r2SCAN+SOC gives holes in the valence band of Ca4AsNSe (space group I4mm, tetragonal) a thermopower S with 1e+18 carriers/cm³ at 600 K of 580 μV K⁻¹, a thermopower S with 1e+19 carriers/cm³ at 600 K of 384 μV K⁻¹, a thermopower S with 1e+20 carriers/cm³ at 600 K of 203 μV K⁻¹ and a thermopower S with 1e+21 carriers/cm³ at 600 K of 77 μV K⁻¹.
HSE06+SOC gives holes in the valence band of AuSiP (space group R3m, rhombohedral) a thermopower S with 1e+18 carriers/cm³ at 600 K of 800 μV K⁻¹, a thermopower S with 1e+19 carriers/cm³ at 600 K of 601 μV K⁻¹, a thermopower S with 1e+20 carriers/cm³ at 600 K of 403 μV K⁻¹ and a thermopower S with 1e+21 carriers/cm³ at 600 K of 206 μV K⁻¹.